We ran r2SCAN on an O atom (bonded to 1 In, 1 Ga and 1 Zn; 2.87 Å from the defect) at an O vacancy holding one H (charge +1; as H on metal; the missing O was bonded to 1 In, 2 Ga and 1 Zn; nearest metals Zn at 2.0 Å, Ga at 2.2 Å, In at 2.3 Å, Zn at 3.3 Å and Ga at 3.4 Å) in non-crystalline InGaZnO4 (remark: not checked against measurements; a learned potential made the glass; includes a lasting rearrangement of the glass; without the cell's charged background, about 0.2 eV higher per unit of positive charge; with the core hole its sign may differ) and found that its initial-state O 1s core-level binding energy shift relative to the O average in the defect-free film is -0.08 eV and its defect-induced initial-state shift in the O 1s binding energy of the same atom is 0.04 eV. When an O atom (bonded to 2 In and 1 Zn; to 3 In and 1 Zn without the defect; 2.98 Å from the defect) at an O vacancy (charge 0; the missing O was bonded to 3 In and 1 Zn; nearest metals In at 1.2 Å, Zn at 2.1 Å, In at 2.3 Å, In at 3.1 Å and In at 3.2 Å) in amorphous ternary oxide containing indium and zinc in a mole ratio of 1 to 2 is calculated with r2SCAN (remark: not checked against measurements; a learned potential made the glass; the structure isn't a minimum in HSE06; with the core hole its sign may differ), the initial-state O 1s core-level binding energy shift relative to the O average in the defect-free film is -0.23 eV and the defect-induced initial-state shift in the O 1s binding energy of the same atom is -0.25 eV. We ran r2SCAN on an O atom (bonded to 3 In; 2.52 Å from the defect) at interstitial H (charge -1; as H on metal; nearest metals In at 1.9 Å, In at 1.9 Å, In at 2.9 Å, Zn at 3.3 Å and Ga at 3.4 Å) in a-In–Ga–Zn–O with cation ratio In:Ga:Zn = 2:1:1 (remark: not checked against measurements; a learned potential made the glass; usually not the lowest form at this charge; without the cell's charged background, about 0.2 eV higher per unit of positive charge; with the core hole its sign may differ) and found that its initial-state O 1s core-level binding energy shift relative to the O average in the defect-free film is -0.17 eV and its defect-induced initial-state shift in the O 1s binding energy of the same atom is 0.00 eV. When an O atom (bonded to 3 In and 1 Zn; to 2 In and 2 Zn without the defect; 2.85 Å from the defect) at an O vacancy holding two H (charge 0; as two H on metals; the missing O was bonded to 2 In and 2 Zn; nearest metals In at 2.1 Å, Zn at 2.2 Å, Zn at 2.3 Å, In at 2.3 Å and Zn at 3.3 Å) in amorphous ternary oxide containing indium and zinc in a mole ratio of 2 to 1 is calculated with r2SCAN (remark: not checked against measurements; a learned potential made the glass; with the core hole its sign may differ), the initial-state O 1s core-level binding energy shift relative to the O average in the defect-free film is -0.26 eV and the defect-induced initial-state shift in the O 1s binding energy of the same atom is 0.08 eV.